Compound	Space group	Case	Functional	Remark	Result
antipolar orthorhombic (Pbca) Hf0.5Zr0.5O2 with Y on 6.25% of the cation sites and compensating vacancies on 1.56% of the O sites	-	clamped to the polar phase's (001) plane at +2% biaxial strain, in its own lowest orientation, one quasi-random Hf15Zr15Y2O63 cell	HSE06 on r²SCAN+rVV10 geometries	not checked against measurements	energy relative to the polar orthorhombic Pca2_1 film -11.5 meV per formula unit
the aqueous cleavage of the Al-O bond of Al(OH)F(H2O)-OAl(OH)2(H2O) (a cluster model of Al2O3) by OH⁻	-	3 further explicit waters, etchant at 1 mol/L, hydrolysis	ωB97M-V/SMD//B3LYP-D4	this method missed its lab check; the change with temperature is unreliable; the metal has fewer neighbors than in many solids, so may react far more easily than its film; the metal may hold too few waters; ωB97M-V's barriers on metals are below measured ones; forms with a further bridge, which can be much lower, were left out	Gibbs free energy barrier at 80 °C (largest rise from the reactants or any preceding minimum) 31.8 kJ mol⁻¹; common logarithm of the transition-state theory (TST) rate per bond per second in 1 molar etchant at 80 °C 8.2
alpha-MoSi2	I4/mmm	W on Mo's site	DFT-PBEsol	not checked against measurements	lowest eigenvalue of the elastic dipole tensor (positive for lattice expansion) 0.1 eV; second-largest principal component of the elastic dipole tensor (positive if the defect expands the lattice) 0.5 eV; largest principal value of the elastic dipole tensor (positive for lattice expansion) 0.5 eV
reaction Mo(CH2CHCH2)Cp(CO)2(g) + 3 CH3CH(CH3)OH(g) → Mo(s) + 3 CH3C(CH3)O(g) + 8/3 CH3CHCH2(g) + 2 CO(g)	-	-	RPBE//rev-vdW-DF2	this method missed its lab check, putting depositions too far uphill	E_elec(products) − E_elec(reactants) 1.59 eV; Gibbs free energy of reaction at 200 °C and 1 bar partial pressure of each gas -2.02 eV; Gibbs free energy of reaction at 300 °C and 1 bar partial pressure of each gas -2.69 eV; Gibbs free energy of reaction at 400 °C and 1 bar partial pressure of each gas -3.36 eV
Cu₂Al₃	P3̄m1, No. 164	hop of a host Cu atom into an adjacent Cu vacancy, jump vector (1, 1, 0) in fractional coordinates, jump length 4.1 Å	DFT-PBEsol	not checked against measurements; the jump passes through an intermediate minimum	activation barrier for the jump 1.81 eV
Rh	Fm3̄m, No. 225	substrate-free layer, 0.44 nm thick, parallel to the (111) plane, 2-monolayer film, J ∥ [12̄1], 300 K	DFT (r2SCAN)	not checked against measurements; the relaxation wasn't fully converged; magnetic here, unlike the bulk, perhaps spuriously; its moments are unsure; another spin state competes	width-normalized ballistic conductance at ΔE_F = -0.2 eV 11.4 G₀/nm; width-normalized ballistic conductance at ΔE_F = -0.1 eV 11.5 G₀/nm; width-normalized ballistic conductance at ΔE_F = +0.1 eV 10.4 G₀/nm; width-normalized ballistic conductance at ΔE_F = +0.2 eV 11.0 G₀/nm
amorphous Al2SiO5	-	one H2 molecule, at one cell's lowest site, centred 2.48 Å from the nearest atom of the undisturbed glass, closest contact H to O 2.30 Å	rev-vdW-DF2 on r²SCAN+rVV10 geometries	not checked against measurements; a learned potential made the glass; bonds of the glass change; counted from a lower form of the glass	solution energy E_sol (gas-phase reference, negative = bound) 0.05 eV
peroxide O-O bond arising from self-trapping of holes (net charge +2) in the amorphous Ga₂O₃ network	-	charge +2, as a peroxide ion, with O bonded to Ga at 1.93 Å, Ga at 1.97 Å, and O bonded to Ga at 1.93 Å, Ga at 2.05 Å	DFT (r2SCAN)	a learned potential made the glass	r(O–O) 1.489 Å; highest harmonic vibrational frequency of the defect atoms (host fixed) 861 1/cm; Bader charge averaged over those O atoms -0.69 e
AlN(0001), with NH2 on three in four of the top Al atoms and NH3 on the rest, carrying the product of Mo(CO)6 → Mo(CO)5* + CO	-	reaction Mo(CO)5* + H2 → Mo(CO)5(H2) (which leaves the surface), at a gas pressure of 10 Pa, in a 1.00 nm² simulation cell	transition-state theory on rev-vdW-DF2//r²SCAN+rVV10	not checked against measurements; the polar slab has an unscreened field	log10(net TOF / s⁻¹) at 150 °C, without competing reactions -6.0; log10(net TOF / s⁻¹) at 250 °C, without competing reactions -4.0; log10(net TOF / s⁻¹) at 350 °C, without competing reactions -2.6; log10(net TOF / s⁻¹) at 450 °C, without competing reactions -1.6
zinc-blende CdS	-	substitutional La on the Cd site	DFT (r2SCAN)	-	QTAIM charge of the La atom with the defect in the +1 charge state 1.91 e
4H-SiC	P6₃mc, No. 186	substitutional Ga on the Si site, 4H phase, 1×10²⁰ cm⁻³ defects on Si h sites, charge state -1, at 300 K, within the RTA, without free-carrier scattering	PBEsol (partly with r²SCAN force constants) + T-matrix and Boltzmann transport	the same calculation in r2SCAN missed its lab check on dopants that give free carriers; the defect's scattering is probably a little low; from a small supercell, whose images affect the defect strongly	50% accumulation frequency of the lattice thermal conductivity 2.9 THz; phonon mean free path at 50% cumulative thermal conductivity 1000 nm
freestanding (100)-oriented film of θ-phase Al₂O₃ (C2/m, 6 cation layers thick)	-	Miller indices referred to a 11.8 × 2.9 × 5.6 Å cell, clean surface	r²SCAN+rVV10	not checked against measurements	cation layer 1–2 spacing (surface layer = 1, avg. of both sides) 2.838 Å; cation layer 2–3 spacing (surface layer = 1, avg. of both sides) 2.843 Å; cation layer 3–4 spacing (surface layer = 1, avg. of both sides) 2.842 Å
amorphous phase of In-Ga-Zn-O with 2:3:1 cation stoichiometry	-	O atom (bonded to 3 Ga; 3.66 Å from the defect) at interstitial H (charge -1; as H on metal; nearest metals In at 1.8 Å, Ga at 1.8 Å, Zn at 2.8 Å, Ga at 3.0 Å and In at 3.1 Å)	DFT (r2SCAN)	such values missed their lab check; a learned potential made the glass; usually not the lowest form at this charge	¹⁷O NMR quadrupolar coupling parameter C_Q 5.09 MHz; quadrupole asymmetry parameter η 0.68
CH2 adsorbed on Si-terminated TiSi(210) (axes b < c < a)	-	-	rev-vdW-DF2	this method missed its lab check	E_f (vs. CH₄(g), H₂(g)) 0.63 eV
amorphous Si3N4 with 4.3 NH2 and 4.3 NH per nm²	-	reaction N-H* + MoO2Br2 → N-MoO2Br* + HBr at a full inhibitor layer of acetylacetone (enol) (bound by Hacac + NH2* → C5H7O2* + NH3; 3.4 per nm²), less one molecule per cell,, 1.16 nm² cell	optB88-vdW//r²SCAN+rVV10	not checked against measurements; its edge-sharing tetrahedra may be unusually reactive; one patch of a glass that a learned potential made; the slab has a lower form	ΔE_r for non-interacting reactants going to non-interacting products 0.50 eV
gas-phase ligand exchange Pt(MeCp)(CH3)3 + Si2H6 → PtH(MeCp)(CH3)2 + CH3SiH2SiH3	-	-	transition-state theory with Eckart tunneling on ωB97M-V//ωB97X-D3(BJ)	not checked against measurements; part of the path wasn't followed, so the barrier may be higher	log10 P_rxn (per collision, T = 100 °C, high-pressure limit) -26.1; log10 P_rxn (per collision, T = 200 °C, high-pressure limit) -21.9; log10 P_rxn (per collision, T = 300 °C, high-pressure limit) -19.1; log10 P_rxn (per collision, T = 400 °C, high-pressure limit) -17.1
dangling bond of N3≡Si• type near the Si₃N₄ interface with both polar faces of GaN	-	1.0 Å into the amorphous Si3N4 from interface 2, the N face, (000-1), of GaN against Si3N4, total charge 0, reaction: Si• + H2 → Si-H + H	LC-ωPBE	one path at one site in one model; not checked against measurements	IS energy referenced to the separated reactants, neutral dangling bond and gas-phase H₂ 0.14 eV; saddle-point energy relative to the neutral dangling bond and H₂ at infinite separation 0.73 eV; ΔE_rxn (separated reactants → separated products) 0.48 eV
Cl substituting for Ru at the coincidence interface of RuAl(110) with Ta-terminated WC-type TaN(0001)	-	one solute atom per 1.51 nm², matched at 6:10 surface cells, rotated by 24.7°, TaN strained by 1.6% and -0.5%	DFT (r2SCAN)	not checked against measurements; an idealized interface, with no sites tried inside the TaN; the host has moments that may be an artifact; the conductor would break within itself first	free-surface segregation energy (substitutional, bulk RuAl reference, solute on the RuAl fracture face, negative = binding) -4.66 eV
gas-phase reaction GaMe2(hmds) → GaMe2 + hmds	-	hmds: bis(trimethylsilyl)amido	a collision-limit estimate on ωB97M(2)//PBE0-D3(BJ)	not checked against measurements	upper limit of log10 k∞ (k∞ in s⁻¹) at 200 °C -24.7; upper limit of log10 k∞ (k∞ in s⁻¹) at 300 °C -16.8; upper limit of log10 k∞ (k∞ in s⁻¹) at 400 °C -11.3
gas-phase dissociative electron attachment e⁻ + Ta(O)H(OiPr)2 → TaO(OiPr)2⁻ + H	-	-	PBE0-D3(BJ)//ωB97X-D3(BJ)	not checked against measurements	thermodynamic threshold (T = 0 K) 2.49 eV
a-InZnO (In:Zn = 1:5)	-	Zn atom (bonded to 4 O; 3.16 Å from the defect) at an O vacancy (charge +2; the missing O was bonded to 2 In and 2 Zn; nearest metals In at 1.8 Å, Zn at 2.2 Å, Zn at 2.5 Å, In at 2.9 Å and Zn at 3.2 Å)	HSE06 on r²SCAN geometries	such values missed their lab check; a learned potential made the glass	⁶⁷Zn NMR quadrupolar coupling parameter C_Q 17.0 MHz
H2 adsorbed on Ru(0001) precovered with 1.3 PhEt per nm²	-	1.59 nm² cell, PhEt: ethylbenzene	RPBE//rev-vdW-DF2	the same calculation in rev-vdW-DF2 missed its lab check on clean surfaces	binding energy to the surface (negative if bound) -0.24 eV
CH₃F adsorbate on the (101) surface of α-cristobalite SiO₂ bearing 2.4 Me3SiO– and 2.4 OH groups per nm²	-	adsorbed without dissociation, 0.61/nm²	HSE06-D3//r²SCAN+rVV10	not checked against measurements; one of several forms of this termination	ΔE_ads (negative means binding) -0.37 eV
SiCl₂CH₃(a) → SiClCH₃(a) + Cl(a) on CoSi(100)-Co/Si	-	-	harmonic transition-state theory on rev-vdW-DF2	this method missed its lab check on barriers	log10(k_f/s⁻¹) at 200 °C 11.6; log10(k_f/s⁻¹) at 300 °C 11.8; log10(k_f/s⁻¹) at 400 °C 12.0; lg(k_rev/s⁻¹) at 300 °C, site-normalised, unit coverages 12.2